DFT results

1. monoclinic gallium(III) selenide: DFT (r2SCAN) (remark: signs depend on the cell's orientation) ions' part of the Pockels coefficient (r33) -1.98 pm/V, ions' part of the Pockels coefficient (r21) -0.36 pm/V, ions' part of the Pockels coefficient (r62) -0.33 pm/V, ions' part of the Pockels coefficient (r23) 1.09 pm/V, ions' part of the Pockels coefficient (r11) -0.03 pm/V, ions' part of the Pockels coefficient (r42) 0.60 pm/V
2. KYGeS4 in P21: r²SCAN and r²SCAN+rVV10 (remark: signs depend on the cell's orientation) ions' part of the Pockels coefficient (r22) -2.02 pm/V, ions' part of the Pockels coefficient (r32) 0.49 pm/V, ions' part of the Pockels coefficient (r52) -0.67 pm/V, ions' part of the Pockels coefficient (r43) 0.08 pm/V, ions' part of the Pockels coefficient (r12) 0.19 pm/V, ions' part of the Pockels coefficient (r61) -0.01 pm/V